{"compound": "zircon (ZrSiO4)", "system": "C_{Si} center", "method": "DD-RSH-CAM", "300 K emission peak width (FWHM) for capture of a CBM electron by the +1 charge state [eV]": 0.78}
{"compound": "InAl3P4", "space_group": "P-43m, No. 215", "system": "Au_{i} center, an ordered alloy", "method": "DFT-HSE06", "remark": "a lower state may be missing; this method missed its lab check on levels", "emission bandwidth at 300 K for hole capture by a center of charge 0 [eV]": 0.38}
{"compound": "Mg3CdTe4", "space_group": "P-43m, No. 215", "system": "vanadium substitutional on Cd, an ordered alloy", "method": "DFT-HSE06", "remark": "this method missed its lab check on levels", "300 K emission peak width (FWHM) for capture of a CBM electron by the +1 charge state [eV]": 0.33}
{"compound": "InAlP2", "space_group": "P-4m2, No. 115", "system": "Bi_{P} center", "method": "DD-RSH-CAM", "remark": "not converged with the cell's size", "300 K emission peak width (FWHM) for capture of a CBM electron by the +1 charge state [eV]": 0.28}
{"compound": "rutile magnesium fluoride", "system": "vanadium substitutional on Mg", "method": "DFT-HSE06", "remark": "this method missed its lab check on levels", "emission bandwidth at 300 K for hole capture by a center of charge 0 [eV]": 0.83}
{"compound": "MgZnO2", "space_group": "Pmc21", "system": "Cr on Zn's site, an ordered alloy", "method": "DD-RSH-CAM", "remark": "this method missed its lab check on levels", "300 K emission peak width (FWHM) for capture of a CBM electron by the +2 charge state [eV]": 0.94}
{"compound": "rhombohedral yttrium oxyfluoride", "space_group": "R-3m, No. 166", "system": "K_{Y} center", "method": "DFT-HSE06", "remark": "a charge may not be stable", "300 K emission peak width (FWHM) for capture of a CBM electron by the -1 charge state [eV]": 0.71}
{"compound": "normal spinel magnesium aluminate", "system": "Re_{Al} center", "method": "DFT-HSE06", "emission bandwidth at 300 K for hole capture by a center of charge 0 [eV]": 0.74}